We ran Tersoff (force field) on silica (SiO2) (space group No. 72) (-2.4% uniaxial strain along [100]) and found that its strain energy is 1.725 meV/atom and its uniaxial tensile stress (negative in compression) is -1.560 GPa.
We ran PBEsol on Cs2CdS2 (space group No. 72) (-1.6% biaxial strain in the (010) plane) and found that its strain energy is 2.249 meV/atom and its direction-averaged in-plane stress σip (positive for tension) is -0.679 GPa.